Computed values

Q: What does ωB97X-D3(BJ) give for the CuI···SiF2 reactant complex on the gas-phase insertion pathway to Cu(SiF2I) (singlet)?
A: The r_Cu–I (bond cleaved in the reaction) is 2.38 Å, the Mayer bond order of the reaction's scissile Cu–I bond is 1.08, the copper–silicon distance for the bond that the reaction forms is 2.19 Å, the Mayer bond order of the Cu–Si bond formed in the reaction is 0.98, the silicon–iodine distance for the bond that the reaction forms is 4.57 Å and the Mayer bond order of the Si–I bond formed in the reaction is 0.08.

Q: What does r2SCAN+rVV10 give for the reaction Si-O + CH3OH → Si-OCH3 + H-O of one molecule with one Si-O bond in non-crystalline La2Si2O7 (at one 1.63 Å bond picked for a low transition state and for a low product, with the attacked Si bonded to 4 O, and the leaving O to 1 Si and 2 La at angles of 100° and 130° to the bond, at the transition state) (remark: a learned potential made the glass; other bonds change too; the highest of 2 saddles)?
A: The imaginary vibrational frequency with the remaining glass atoms frozen is 347 cm⁻¹, the leaving-group distance d(Si–O_lg) at the attacked Si is 1.68 Å, the separation between the Si under attack and the incoming molecule's O is 2.66 Å, the distance of the transferred hydrogen atom from the molecule's oxygen atom is 1.14 Å and the distance between the leaving-group oxygen and the transferring hydrogen is 1.31 Å.

Task: estimate the r2SCAN ΔSCF result for an In atom (with a share of the trapped electrons; neighbours O at 2.12, 2.18, 2.19, 2.22 and 2.29 Å; nearest metal In at 3.07 Å; 2.4 Å from the defect) at an O vacancy (charge 0; the missing O was bonded to 4 In; nearest metals In at 1.7 Å, In at 2.2 Å, In at 2.4 Å, In at 2.8 Å and In at 3.3 Å) in amorphous ternary oxide containing indium and gallium in a mole ratio of 3 to 1 (remark: not checked against measurements; a learned potential made the glass; it may ionize in a larger cell).
Answer: EB(In 3d) − ⟨EB(In 3d, defect-free film)⟩ -0.30 eV

Task: estimate the HSE06 ΔSCF on r2SCAN geometries result for Na substituting for Mg paired with an O vacancy in periclase (MgO) (charge +1, atom: O with 5 Mg at 2.01 to 2.09 Å and 1 Na at 2.17 Å, 2.2 Å from the defect) (remark: such values missed their lab check).
Answer: O 1s core-level shift relative to the perfect crystal -0.14 eV